Simulation summary

In3P2As (Pmn21), (100) surface plane, 8.4 Å thin film / PBEsol / electron affinity 4.00 eV
Ti2VO6 (Pnnm), (100) surface plane, 7.0 Å thin film / r²SCAN / electron affinity 5.35 eV